the aluminum tantalum oxide AlTaO4 (C2/m, No. 12) (-1.5% uniaxial strain along [010]) was studied in DFT-PBEsol, where its computed smallest direct gap equals 4.439 eV.
Ga6PAs5 (P3m1, No. 156) (+2.4% biaxial strain in the (10-10) plane) was studied in DFT-PBEsol, where its computed smallest direct gap equals 0.151 eV.
Within DFT-HSE06, Tl2Ga2SSe3 (P3m1, No. 156) (at 1.5 GPa) (remark: doubtful: the step to a band edge, which was taken from another method's bands, may not hold here) is found to have a computed smallest direct gap of 0.551 eV.
Al3P2As (P3m1) was studied in DFT (LDA), where its computed smallest direct gap equals 2.373 eV.